Computed values

Within r2SCAN, a (111) slab of BiInO₃ (bismuth indate) [C2/c, monoclinic] (half a plane of O termination above Bi) is found to have a surface energy σ of 0.8 J m⁻².
Interstitial Mo in ZrO2 [P42/nmc] was studied in r²SCAN with HSE06 band edges (remark: further charges may be stable), where its (6+/5+) charge transition level above the VBM equals 2.15 eV, its (6+/5+) charge transition level below the CBM equals 3.56 eV, its (5+/3+) charge transition level above the VBM equals 2.49 eV, its (5+/3+) charge transition level below the CBM equals 3.22 eV, its (3+/2+) charge transition level above the VBM equals 2.65 eV and its (3+/2+) charge transition level below the CBM equals 3.06 eV.